DFT results

* amorphous Al2O3 with 7.2 OH per nm², reaction O-H* + Mo(NtBu)2(NMe2)2 → O-Mo(NtBu)2(NMe2)* + HNMe2 (Mo(NtBu)2(NMe2)2 = bis(tert-butylimido)bis(dimethylamido)molybdenum) at a full inhibitor layer of bis(dimethylamino)dimethylsilane (bound by SiMe2(NMe2)2 + H* → SiC4H12N* + C2H7N; 1.8 per nm²), less one molecule per cell,, 1.11 nm² cell, gas at 10 Pa: transition-state theory on ωB97M-V//r2SCAN+rVV10 (remark: not checked against measurements; from a constrained structure, not a true saddle; one patch of a glass that a learned potential made; the slab has a lower form; the top may be a constrained point on the way into the layer; with estimated vibrations) base-10 logarithm of the reverse rate coefficient in s⁻¹ at 250 °C 5.7, lg of the reactive collision probability at the surface at 250 °C -2.0
* free-standing ZrO₂ slab (parent phase: tetragonal P42/nmc, orientation: (110), cation layers: 6), indexing cell 3.6 Å × 3.6 Å × 5.2 Å, NH₃ uptake of 2 per 26 Å² per side: r2SCAN+rVV10 (remark: not checked against measurements) bulk energy of the parent phase with respect to monoclinic P21/c bulk 60.9 meV per cation
* TiI₄ adsorbed on TiN(100) exposing both N and Ti atoms: rev-vdW-DF2 (remark: an adsorbed state has a lower form, perhaps behind a barrier) change in zero-point energy upon adsorption 0.01 eV, net Bader charge of the adsorbate -0.74 e, adsorption-induced work function change at a coverage of one adsorbate per 1.07 nm² 1.50 eV, top harmonic vibrational frequency of the adsorbed species 293 1/cm
* breakup of surface-bound SiFI₂ into surface-bound SiFI and I fragments on (021)-oriented, Si-terminated C49 TiSi₂ (crystal axes chosen so that a < c < b): r2SCAN+rVV10//rev-vdW-DF2 (remark: not checked against measurements) reaction energy at infinite separation of the adsorbed species -0.98 eV
* elementary step TaF* + H* → Ta* + HF* on Al₃Ta(110) with Al termination: r2SCAN+rVV10//rev-vdW-DF2 (remark: the same calculation in rev-vdW-DF2 missed its lab check; the saddle is only one stage's, and another may be higher; DFT didn't follow the whole path) activation energy relative to the separately adsorbed reactants 2.27 eV
* the aqueous cleavage of the Y-O bond of YCl2(H2O)-OY(OH)2(H2O) (a cluster model of Y2O3) by HCl, 3 further explicit waters, etchant at 1 mol/L, its parts already together, an alternative to the lowest path found, a path on which the metal first binds the new group: ωB97M-V/SMD//B3LYP-D4 (remark: this method missed its lab check; the metal has fewer neighbors than in many solids, so may react far more easily than its film; the metal may hold too few waters; ωB97M-V's barriers on metals are below measured ones; forms with a further bridge, which can be much lower, were left out) Gibbs free energy barrier at 25 °C (largest rise from the reactants or any preceding minimum) 72.5 kJ/mol
* a single Ir adatom on Cu(110) under 3% of biaxial compression: r2SCAN+rVV10 (remark: this method missed its lab check on metal adatoms; one such structure, met by chance) adsorption energy referenced to the free atom, for the incorporated or reconstructed state -6.208 eV
* phosphosilicate glass with one P to eight Si (modelled as Si32P4O74), reaction P-O + NH3 → P-NH2 + H-O of one molecule with one P-O bond, at one 1.57 Å bond picked as typical, with the attacked P bonded to 4 O, and the leaving O to 1 P and 1 Si at an angle of 134° to the bond: PBE0-D3(BJ) on r2SCAN+rVV10 geometries (remark: not checked against measurements; the glass is a bond-switching model) energy of the unreacted molecule adjacent to the bond vs. the isolated molecule and guest-free glass -0.41 eV
* F₂ on freestanding 1L-WSe₂, coverage 0.66 per nm², reacted: split into 2 × F (on Se), 1 F-F bond opened: r2SCAN+rVV10 nonlocal dispersion component of E_ads -0.16 eV
* amorphous oxide with a metal composition of In:Ga:Zn = 4:2:3, O atom (bonded to 3 In and 1 Zn at 1.88 to 2.45 Å), pristine, quenched model 4: DFT (r2SCAN) (remark: such values missed their lab check; a learned potential made the glass; the sign means little, as η is near 1) ¹⁷O quadrupolar coupling constant C_Q 3.35 MHz, electric field gradient asymmetry parameter 0.94
* amorphous oxide with a metal composition of In:Ga:Zn = 1:1:4, Zn atom (bonded to 4 O; to 5 O without the defect; 3.98 Å from the defect) at interstitial H (charge -1; as a hydroxyl; nearest metals In at 2.4 Å, Zn at 2.5 Å, In at 2.6 Å, Zn at 2.6 Å and Ga at 3.5 Å): HSE06 on r2SCAN geometries (remark: such values missed their lab check; a learned potential made the glass; it may ionize in a larger cell; metals trap two of the electrons, and in HSE06 such forms are almost never as stable as charge +1) ⁶⁷Zn quadrupole coupling constant (C_Q) -12.4 MHz
* amorphous In-Zn oxide (In:Zn = 1:2), O atom (bonded to 4 In; 2.68 Å from the defect) at an O vacancy holding one H (charge -1; as H on metal; the missing O was bonded to 1 In and 2 Zn; nearest metals Zn at 1.8 Å, Zn at 2.0 Å, In at 2.2 Å, In at 3.2 Å and Zn at 3.3 Å): DFT (r2SCAN) (remark: not checked against measurements; a learned potential made the glass; it may ionize in a larger cell; metals trap two of the electrons, and in HSE06 such forms are almost never as stable as charge +1; without the cell's charged background, about 0.2 eV higher per unit of positive charge; with the core hole its sign may differ) O 1s binding energy shift in the initial-state approximation, relative to the O mean in the pristine film -0.17 eV, initial-state O 1s core-level binding energy shift relative to the same atom in the defect-free structure -0.23 eV